Calculated properties

C6H4BClF3NO2 (C2/c, no. 15); rVV10 (remark: doubtful); electron effective mass m* 5.71 m_0
BiCFN2 (Cmcm, no. 63); MS1; electron effective mass m* 0.56 m_0
Rb3SeTe3V (R3m, no. 160); LDA; electron effective mass m* 0.99 m_0
orthorhombic S3Sb2, +0.75% shear strain between [001] and [010]; TM; electron effective mass m* 0.40 m_0
CaPb2Te3 (P-3m1); LDA; electron effective mass m* 0.16 m_0
ordered Mg0.4Hg0.4Zn0.2Te (I-4m2, no. 119), +1% biaxial strain in the (001) plane; r²SCAN; electron effective mass m* 0.10 m_0
CoMg4STe4 (I-4, no. 82); PBEsol; electron effective mass m* 1.61 m_0
C18H15ClF3NO (P1, no. 1); r2SCAN+rVV10; electron effective mass m* 1.93 m_0